Q: What does LDA (CP2K, unrelaxed, minimal basis) give for a (10-11) grain boundary in Ru with O in hole 1, in a 3-fold cell?
A: The RA is 0.3386 fΩ m².